First-principles data

Formula & Space group & Case & Theory & Hole effective mass (harmonic mean over directions) [m_e] \\
\hline
anti-K2NiF4-type Sr4Sb2O & - & - & PBE+D3(BJ) & 0.262 \\
orthorhombic ordered Cd0.75Hg0.25S0.5Se0.5 & Pmm2 & +0.75% biaxial strain in the (100) plane & mBJ+SOC & 0.428 \\